Crystal & Case & Theory & Remark & Quadrupole coupling C_Q of ¹⁷O [MHz] \\
\hline
InGaZnO4 (amorphous, low density, 4.75 g/cm³) & O atom (bonded to 1 In and 2 Zn; 2.79 Å from the defect) at an O vacancy (charge 0; the missing O was bonded to 2 Ga and 1 Zn; nearest metals Ga at 2.1 Å, Ga at 2.4 Å, Zn at 2.6 Å, In at 3.6 Å and In at 3.6 Å) & HSE06 on r2SCAN geometries & such values missed their lab check; a learned potential made the glass & 5.30 \\